bulk InSb (F-43m) in which 1.56% of the antimony sites are occupied by oxygen (impurity density 2.3×10²⁰ cm⁻³), ordered neutral dopants, r2SCAN+rVV10 lattice parameters of the pristine host, spin-orbit coupling neglected
functional: TASK on r2SCAN geometries
remark: not checked against measurements; the conduction band edge is ill-defined
shift on doping of the lowest level into which the conduction band edge splits: -0.676 eV
spectral weight of the lowest level into which the conduction band edge splits: 39 %
shift on doping of the second-lowest level into which the conduction band edge splits: 0.317 eV
spectral weight of the second-lowest level into which the conduction band edge splits: 56 %

SiGe (F-43m) at 6.25% S occupancy of the Ge site (1.5×10²¹ S atoms per cm³), ordered alloy, neutral dopants in a periodic supercell, undoped r2SCAN lattice parameters, without SOC
functional: HSE06 on r2SCAN geometries
remark: not checked against measurements; its carriers are neither clearly free nor bound; the conduction band edge is ill-defined
shift on doping of the lowest level into which the conduction band edge splits: -0.441 eV
spectral weight of the lowest level into which the conduction band edge splits: 57 %
shift on doping of the second-lowest level into which the conduction band edge splits: 0.219 eV
spectral weight of the second-lowest level into which the conduction band edge splits: 36 %

Cd-substituted GaAlAs₂ (P-4m2, 12.5% of the Ga sublattice, dopant concentration 1.4×10²¹ cm⁻³), ordered alloy, neutral dopants in a periodic supercell, undoped r2SCAN lattice parameters, without SOC
functional: HSE06 on r2SCAN geometries
remark: not checked against measurements
shift on doping of the lowest level into which the conduction band edge splits: 0.054 eV
spectral weight of the lowest level into which the conduction band edge splits: 49 %
shift on doping of the second-lowest level into which the conduction band edge splits: 0.347 eV
spectral weight of the second-lowest level into which the conduction band edge splits: 41 %

AlAs (F-43m) with Se on 6.25% of the As sites (1.4×10²¹ cm⁻³), periodic array of neutral dopants, at the undoped r2SCAN lattice, no spin-orbit coupling
functional: HSE06 on r2SCAN geometries
remark: not checked against measurements
shift on doping of the lowest level into which the conduction band edge splits: -0.263 eV
spectral weight of the lowest level into which the conduction band edge splits: 32 %
shift on doping of the second-lowest level into which the conduction band edge splits: -0.032 eV
spectral weight of the second-lowest level into which the conduction band edge splits: 67 %

cubic BN (F-43m) containing 1.3×10²¹ cm⁻³ substitutional Se on N sites (1.56% site fraction), periodic dopants in charge state q = 0, undoped lattice parameters from r2SCAN, w/o SOC
functional: TASK on r2SCAN geometries
remark: not checked against measurements
shift on doping of the lowest level into which the conduction band edge splits: -0.306 eV
spectral weight of the lowest level into which the conduction band edge splits: 32 %
shift on doping of the second-lowest level into which the conduction band edge splits: -0.074 eV
spectral weight of the second-lowest level into which the conduction band edge splits: 66 %

GaSb (F-43m) with Sn on 1.56% of the Ga sites (2.7×10²⁰ cm⁻³), periodic array of neutral dopants, at the undoped r2SCAN+rVV10 lattice, no spin-orbit coupling
functional: LAK on r2SCAN geometries
remark: not checked against measurements
shift on doping of the lowest level into which the conduction band edge splits: -0.049 eV
spectral weight of the lowest level into which the conduction band edge splits: 77 %
shift on doping of the second-lowest level into which the conduction band edge splits: 0.030 eV
spectral weight of the second-lowest level into which the conduction band edge splits: 21 %

3C-SiC (F-43m) with In on 6.25% of the C sites (3.0×10²¹ cm⁻³), periodic array of neutral dopants, at the undoped r2SCAN lattice, no spin-orbit coupling
functional: TASK on r2SCAN geometries
remark: not checked against measurements; the conduction band edge is ill-defined
shift on doping of the lowest level into which the conduction band edge splits (minority spin): -0.759 eV
spectral weight of the lowest level into which the conduction band edge splits (minority spin): 27 %
shift on doping of the second-lowest level into which the conduction band edge splits (minority spin): 0.383 eV
spectral weight of the second-lowest level into which the conduction band edge splits (minority spin): 63 %

BP (F-43m) at 3.12% Mg occupancy of the B site (1.3×10²¹ Mg atoms per cm³), periodic dopants in charge state q = 0, undoped lattice parameters from r2SCAN, w/o SOC
functional: TASK on r2SCAN geometries
remark: not checked against measurements
shift on doping of the lowest level into which the conduction band edge splits: 0.086 eV
spectral weight of the lowest level into which the conduction band edge splits: 81 %
shift on doping of the second-lowest level into which the conduction band edge splits: 0.264 eV
spectral weight of the second-lowest level into which the conduction band edge splits: 12 %

Zn₂SnO₄ (P₄₁₂₂) doped to 3.1×10²¹ cm⁻³ with Sb on the Zn sublattice (12.5% of sites), periodic neutral impurity centers of point group 2, first coordination shell of 4 O, pristine r2SCAN lattice vectors, non-SOC calculation
functional: TASK on r2SCAN geometries
remark: not checked against measurements
shift on doping of the lowest level into which the conduction band edge splits: -2.628 eV
spectral weight of the lowest level into which the conduction band edge splits: 34 %
shift on doping of the second-lowest level into which the conduction band edge splits: 0.505 eV
spectral weight of the second-lowest level into which the conduction band edge splits: 58 %

2H-MoSe₂ (P63/mmc) with a substitutional I_Se density of 3.2×10²⁰ cm⁻³ (1% of the Se sublattice), non-SOC calculation, bulk layered phase, ordered array of charge-neutral dopants, undoped lattice constants from r2SCAN+rVV10
functional: LAK on r2SCAN+rVV10 geometries
remark: not checked against measurements; its carriers are neither clearly free nor bound; the conduction band edge is ill-defined
shift on doping of the lowest level into which the conduction band edge splits (majority spin): -0.122 eV
spectral weight of the lowest level into which the conduction band edge splits (majority spin): 43 %
shift on doping of the second-lowest level into which the conduction band edge splits (majority spin): 0.013 eV
spectral weight of the second-lowest level into which the conduction band edge splits (majority spin): 50 %

GaAlAs2 (P-4m2) with Zn on 6.25% of the Ga sites (6.8×10²⁰ cm⁻³), ordered alloy, periodic array of neutral dopants, at the undoped r2SCAN lattice, no spin-orbit coupling
functional: LAK on r2SCAN geometries
remark: not checked against measurements
shift on doping of the lowest level into which the conduction band edge splits: 0.039 eV
spectral weight of the lowest level into which the conduction band edge splits: 50 %
shift on doping of the second-lowest level into which the conduction band edge splits: 0.084 eV
spectral weight of the second-lowest level into which the conduction band edge splits: 36 %
shift on doping of the third-lowest level into which the conduction band edge splits: 0.415 eV
spectral weight of the third-lowest level into which the conduction band edge splits: 7 %

β-phase Ga₂O₃ (C2/m) at a doping level of 1.6×10²¹ cm⁻³ (P substituting for 4.17% of the Ga atoms), ordered array of neutral impurities, 4 nearest-neighbor O, pure host's r2SCAN lattice, local symmetry C_s, spin-orbit coupling neglected
functional: LAK on r2SCAN geometries
remark: not checked against measurements; another form is close in energy, and other methods may prefer it; the conduction band edge is ill-defined
shift on doping of the lowest level into which the conduction band edge splits: -1.039 eV
spectral weight of the lowest level into which the conduction band edge splits: 39 %
shift on doping of the second-lowest level into which the conduction band edge splits: 0.465 eV
spectral weight of the second-lowest level into which the conduction band edge splits: 58 %

2H-WSe₂ (P63/mmc) with a substitutional Re_W density of 3.2×10²⁰ cm⁻³ (2% of the W sublattice), bulk layered material, dopants in the neutral charge state, periodically repeated, pristine-host r2SCAN+rVV10 cell, C2v (mm2) point symmetry at the dopant site, without SOC
functional: LAK on r2SCAN+rVV10 geometries
remark: not checked against measurements; another form is close in energy, and other methods may prefer it
shift on doping of the lowest level into which the conduction band edge splits (majority spin): -0.527 eV
spectral weight of the lowest level into which the conduction band edge splits (majority spin): 8 %
shift on doping of the second-lowest level into which the conduction band edge splits (majority spin): 0.008 eV
spectral weight of the second-lowest level into which the conduction band edge splits (majority spin): 69 %
shift on doping of the third-lowest level into which the conduction band edge splits (majority spin): 0.067 eV
spectral weight of the third-lowest level into which the conduction band edge splits (majority spin): 18 %

MgZnO₂ (Pmc21) with 12.5% of the Mg sites occupied by Zr (2.6×10²¹ cm⁻³), chemically ordered alloy, neutral supercell dopants, host r2SCAN lattice constants, m site symmetry, SOC neglected
functional: HSE06 on r2SCAN geometries
remark: not checked against measurements; the host is distorted throughout the cell; another form is close in energy, and other methods may prefer it; the conduction band edge is ill-defined
shift on doping of the lowest level into which the conduction band edge splits: -1.053 eV
spectral weight of the lowest level into which the conduction band edge splits: 69 %
shift on doping of the second-lowest level into which the conduction band edge splits: 1.339 eV
spectral weight of the second-lowest level into which the conduction band edge splits: 25 %

3C-SiC (F-43m) at a substitutional Pb doping level of 7.6×10²⁰/cm³ (1.56% of C sites), periodic dopants in charge state q = 0, undoped lattice parameters from r2SCAN, w/o SOC
functional: TASK on r2SCAN geometries
remark: not checked against measurements
shift on doping of the lowest level into which the conduction band edge splits: -0.273 eV
spectral weight of the lowest level into which the conduction band edge splits: 32 %
shift on doping of the second-lowest level into which the conduction band edge splits: 0.077 eV
spectral weight of the second-lowest level into which the conduction band edge splits: 65 %